{"compound": "elemental tantalum", "space_group": "Im-3m, no. 229", "system": "substitutional Cd impurity", "method": "DFT-r2SCAN", "Bader charge on Cd [e]": -0.73, "magnetic moment on the Cd atom [μB]": 0, "relaxation volume [Å³]": 1.6, "nearest Cd–Ta separation [Å]": 2.94}